First-principles data

Calculations on a-HfO₂/a-InGa₃Zn₂O₈ interface with a nearby oxygen vacancy (4.1 Å into the amorphous InGa3Zn2O8 from interface 1, at a site bonded to 1 Ga + 2 In) with HISS (remark: one site in one model; a metastable level in HSE06; the glass itself may hold the carrier; the same calculation in HSE06 missed its lab check) yield a transition level above valence band of amorphous InGa3Zn2O8 (+1/0) of 3.41 eV.
With TASK, we obtain for hydrogen interstitial near the heterointerface of an amorphous Al₂O₃ film on amorphous InGa₃Zn₂O₈ (6.4 Å into the amorphous InGa3Zn2O8 from interface 1, bonded to 1 O at charge +1, bonded to 2 Zn at charge -1) (remark: one site in one model; the glass itself may hold the carrier; the same calculation in HSE06 missed its lab check) a transition level above valence band of amorphous InGa3Zn2O8 (+1/-1) of 2.70 eV.